Calculated properties

DFT (r2SCAN) gives Ca4SrO5 in No. 12 (ε_biax = +0.8% in the (001) plane) a theoretical band gap of 4.04 eV.
DFT (PBEsol) predicts that CuMoTi2 in No. 123 (at the lattice parameters of Ti2MoAl) has a 300 K lattice-scattering resistivity in the basal plane of 35.26 uOhm cm, a phonon resistivity ρph parallel to c at T = 300 K of 30.14 uOhm cm, a λ of 0.604 and a 300 K electron mean free path of 3.114 nm.
DFT (LDA) predicts that Co3SnGe2 in No. 191 has a D(E) averaged from about 0.2 eV below to about 0.2 eV above EF of 0.380 states/eV per atom.
DFT (LDA) gives In2Al5N4As3 in R3m an atomic volume of 15.3 Å³/atom.
PET-MAD-S 1.6 (machine-learned potential) predicts that V5W3 in Cmmm has a G_VRH of 59.99 GPa, an E_Hill of 162.6 GPa, a ν (Hill average) of 0.355, a speed of sound (longitudinal, polycrystalline) of 4.793 km/s, a speed of sound (shear waves, polycrystal) of 2.272 km/s and a θD from the mean sound velocity of 312.8 K.
hybrid DFT (HSE06) predicts that RuCo3Sr8 in No. 221 has a theoretical band gap of 0.00 eV.
DFT (LDA) predicts that Ti4C3N in No. 221 has a bulk modulus B0 of 294 GPa.
DFT (r2SCAN) predicts that Zn4CdMgSe4STe in No. 1 has a formation energy per atom of -0.89 eV per atom.
PET-OMAD-S (machine-learned potential) predicts that AlB3P3As in Pm has a θD from the mean sound velocity of 679.7 K.
SevenNet-0 (machine-learned potential) gives PtAgNaBr6 in No. 149 a bulk modulus B0 of 17 GPa.
DFT (r2SCAN) predicts that SnS2 in I4/mcm has a D(E) averaged from about 0.4 eV below to about 0.4 eV above EF of 0.047 states/eV per atom.
HISS gives Cd2SiGeP2Bi2 in No. 5 a theoretical band gap of 0.47 eV.